First-principles data

compound & system & functional & remark & Ga 2p3/2 core ionization energy (relative to the vacuum level of the surface with no adsorbate, calibrated using one experimental peak) [eV] \\
\hline
bare GaN(10-10) & surface Ga atom (bonded to 3 N, and to Cl of the adsorbate; 0.2 Å below the adsorbate-free surface's top heavy atom; one of 2 alike) beside reacted SiHCl3 (split into Cl2HSi (on Ga and N) and Cl (on Ga)), coverage 1.01 per nm² & PBEsol ΔSCF on r²SCAN+rVV10 geometries & its lab check passed, but had no case like this; its calibration, in a metal, may not carry over; other products may be lower & 1121.91 \\
β-Ga$_{2}$O$_{3}$ (010) surface without adsorbates & surface Ga atom (bonded to 3 O, and to O of the adsorbate; level with the adsorbate-free surface's top heavy atom) beside reacted AlMe2(OiPr) (split into C4H10AlO (on Ga and O) and CH3 (on Ga)), coverage 0.73 per nm² & r²SCAN ΔSCF on r²SCAN+rVV10 geometries & its lab check passed, but had no case like this; the surface is metastable, as it has a lower form; its calibration, in a metal, may not carry over; other products may be lower & 1123.50 \\
bare GaAs(110) surface & surface Ga atom (bonded to 3 As, and to F of the adsorbate; 0.2 Å below the adsorbate-free surface's top heavy atom) beside reacted XeF2 (split into Xe (with no bond to the surface), F (on Ga) and F (on As)), coverage 0.74 per nm² & r²SCAN ΔSCF on r²SCAN+rVV10 geometries & its lab check passed, but had no case like this; its calibration, in a metal, may not carry over; other products may be lower & 1121.78 \\